First-principles data

tetragonal rutile SnO2, molybdenum on the tin site, charge 0, spin 1, about C2h symmetry, nucleus: Sn with 6 O at 2.06 to 2.08 Å, 3.2 Å from the atom with the most spin, mean of 2 alike | PBEsol on HSE06 geometries (remark: not a gapped ground state in this method; the isotropic part lacks core polarization) | a_iso(¹¹⁹Sn) -619 MHz | A_dip(¹¹⁹Sn) (A∥ = A_iso + 2A_dip) -5.61 MHz